Simulation summary

Within r2SCAN meta-GGA, the (103) surface of Nb19Ge5 [Pmmm] is found to have a surface energy γ of 2.21 J/m^2. Within HSE06+D3, SbOF [P212121] is found to have a position of the strongest Raman peak (HSE06) of 441 cm^-1, a HSE06 Raman efficiency of the most intense line above 50 cm⁻¹ of 234.9 10⁻⁹ per cm and steradian, a total Raman scattering efficiency above 50 cm⁻¹ (HSE06, LO modes excluded) of 744.5 10⁻⁹ per cm and steradian, an area of the dominant Raman line normalised to that of the whole spectrum, from the HSE06 hybrid functional of 32 % and an ω_max(Γ) in HSE06 without LO-TO splitting of 770 cm^-1. AlIrSe3 [R3m] was studied in r²SCAN+rVV10, where its magnetic moment per atom equals 0.00 μB per atom. Within Boltzmann equation in the hybrid HSE06, Ni5Al6O14 [P-1] (remark: without scattering by spins) is found to have a ratio of largest to smallest principal lattice thermal conductivity at 300 K from the phonon Boltzmann equation at the HSE06 level of 1.25, a lowest directional lattice thermal conductivity at 300 K from the Boltzmann transport equation with HSE06 of 12.37 W/(m K) and a HSE06 lattice thermal conductivity κ_lat at 300 K, averaged over x, y and z of 14.2 W/(m K). ordered Ge0.5Si0.5 [R-3m] was studied in PBEsol, with the gap widened to HSE06's, where its electronic part of the relative permittivity after widening the bandgap to that of HSE06 equals 13.1 and its total (electronic + ionic) dielectric constant with the gap shifted to that of HSE06 equals 13.1. Within r²SCAN+rVV10, a (010) slab of Ga2OF4 [P-1] is found to have a surface energy γ of 0.86 J/m^2. Sc4Mg9N3 [R-3m] was studied in r2SCAN meta-GGA, where its shear modulus equals 40 GPa and its Young's modulus (Y) equals 98 GPa. PdSe2 [Pa-3] was studied in r²SCAN, with independent particles, where its imaginary refractive index k of the film at 365 nm equals 1.91 and its n (film, λ = 365 nm) equals 2.20.